Task: estimate the DFT-r2SCAN result for intermetallic Fe₃Pt₂ (I4/mmm).
Answer: V/N 14 A^3/atom

Q: What does AMSET without the carriers' screening of phonons (r2SCAN's bands fitted to HSE06's, with spin-orbit coupling) give for CuZnAuSiTe₄ (I-4)?
A: The electron mobility at n = 10¹⁹ cm⁻³ and 300 K (AMSET) is 277 cm² V⁻¹ s⁻¹.